First-principles data

## SiGe5N8 (Pm)
PBEsol results
remark: doubtful
mh* (harmonic average over directions): 7.183 m₀

## B2NP (R3m)
LDA (VWN) results
remark: doubtful: the gap is so narrow that the bands may be inverted
mh* (harmonic average over directions): 0.305 m₀

## Ga2Al2AsSb3 (R3m), -2.25% axial strain along [0001] at fixed cross-section
LDA results
mh* (harmonic average over directions): 0.121 m₀
strain energy: 5.169 meV atom⁻¹
stress along the uniaxial loading direction (positive for tension): -2.807 GPa

## TeI (tellurium(I) iodide), nanosheet, ε_biax = -0.75% in plane
PBEsol results
mh* (harmonic average over directions): 1.065 m₀
strain energy: 0.505 meV atom⁻¹
mean in-plane 2D stress (positive = tensile): -0.194 N/m

## AlSb (aluminium antimonide), biaxially strained by +2% in the (111) plane
PBEsol results
mh* (harmonic average over directions): 0.165 m₀
strain energy: 8.046 meV atom⁻¹
mean in-plane stress (negative in compression): 2.167 GPa
observed: unstrained AlSb (F-43m): hole mass = 0.4 m_e

## Cu3NbSe3S (R3m), under biaxial strain of +2% in the (11-20) plane, other dimensions fixed
r2SCAN results
mh* (harmonic average over directions): 0.682 m₀
strain energy: 4.958 meV atom⁻¹
mean in-plane stress (negative in compression): 1.714 GPa

## SiSe2 (silicon(IV) selenide) (Ibam), in the SiS2 lattice
RPBE results
mh* (harmonic average over directions): 1.065 m₀

## LuBiAl2O6 (P4/mmm)
r2SCAN results
remark: doubtful
mh* (harmonic average over directions): 1.051 m₀

## GeSi3 (P3m1), biaxially strained by +2.4% in the (0001) plane
AM05 results
remark: doubtful: the gap is so narrow that the bands may be inverted
mh* (harmonic average over directions): 0.180 m₀

## Ga4Se3S, sheet
r2SCAN results
remark: doubtful
mh* (harmonic average over directions): 2.937 m₀

## NaLiNb2O6 (R3), biaxially strained by +1.6% in the (11-20) plane
PBE results
remark: doubtful
mh* (harmonic average over directions): 2.835 m₀

## Ga2PAs (P3m1), +4.5% shear deformation between [11-20] and [1-100]
r2SCAN results
mh* (harmonic average over directions): 0.203 m₀
strain energy: 7.261 meV atom⁻¹
shear stress τ: 2.390 GPa